| compound | case | theory | remark | result |
|---|---|---|---|---|
| gaseous PhEt⁺ | doublet, cation of: ethylbenzene | ωB97X-D3(BJ) | - | shortest C-H bond length 1.091 Å; longest C-H bond length 1.111 Å; shortest C-C bond length 1.370 Å; longest C-C bond length 1.523 Å |
| gaseous toluene | - | ωB97X-D3(BJ) | - | shortest C-H bond length 1.095 Å; longest C-H bond length 1.103 Å; shortest C-C bond length 1.396 Å; longest C-C bond length 1.511 Å |
| gaseous CH2(SiMe3)2 | name: bis(trimethylsilyl)methane | ωB97X-D3(BJ) | - | shortest C-H bond length 1.100 Å; longest C-H bond length 1.105 Å; shortest Si-C bond length 1.872 Å; longest Si-C bond length 1.877 Å |
| gaseous α-terpinene⁺ | doublet, cation of: 1-isopropyl-4-methyl-1,3-cyclohexadiene | ωB97X-D3(BJ) | - | shortest C-H bond length 1.094 Å; longest C-H bond length 1.109 Å; shortest C-C bond length 1.394 Å; longest C-C bond length 1.546 Å |
| gaseous nPrOH | name: 1-propanol | ωB97X-D3(BJ) | - | shortest C-H bond length 1.091 Å; longest C-H bond length 1.100 Å; shortest C-C bond length 1.518 Å; longest C-C bond length 1.526 Å; C-O bond length 1.425 Å; O-H bond length 0.960 Å |
| gaseous EtCHO⁺ | doublet, cation of: propanal | ωB97X-D3(BJ) | - | shortest C-H bond length 1.090 Å; longest C-H bond length 1.116 Å; shortest C-C bond length 1.514 Å; longest C-C bond length 1.538 Å; C-O bond length 1.189 Å |
| gaseous acac | name: the neutral radical of the acetylacetonato ligand | ωB97X-D3(BJ) | - | shortest C-H bond length 1.095 Å; longest C-H bond length 1.102 Å; shortest C-C bond length 1.467 Å; longest C-C bond length 1.515 Å; C-O bond length 1.226 Å |
| gaseous CH3CO⁻ | singlet, anion of: acetyl radical | ωB97X-D3(BJ) | - | shortest C-H bond length 1.098 Å; longest C-H bond length 1.106 Å; C-C distance 1.578 Å; C-O bond length 1.233 Å |
| gaseous iPrNH2 | name: isopropylamine | ωB97X-D3(BJ) | - | shortest C-H bond length 1.102 Å; longest C-H bond length 1.111 Å; C-C bond length 1.526 Å; C-N bond length 1.469 Å; N-H bond length 1.014 Å |
| gaseous Hthd⁺ | doublet, cation of: 2,2,6,6-tetramethyl-3,5-heptanedione (enol) | ωB97X-D3(BJ) | - | shortest C-H bond length 1.090 Å; longest C-H bond length 1.101 Å; shortest C-C bond length 1.460 Å; longest C-C bond length 1.548 Å; shortest C-O bond length 1.239 Å; longest C-O bond length 1.268 Å |
| gaseous NHEt⁻ | singlet, anion of: ethylaminyl radical | ωB97X-D3(BJ) | - | shortest C-H bond length 1.096 Å; longest C-H bond length 1.126 Å; C-C distance 1.533 Å; C-N bond length 1.430 Å; N-H bond length 1.022 Å |
| gaseous Hacac⁻ | doublet, anion of: acetylacetone (enol) | ωB97X-D3(BJ) | more diffuse functions might bind the anion more; the ion is at best metastable | shortest C-H bond length 1.096 Å; longest C-H bond length 1.110 Å; shortest C-C bond length 1.405 Å; longest C-C bond length 1.516 Å; shortest C-O bond length 1.309 Å; longest C-O bond length 1.377 Å |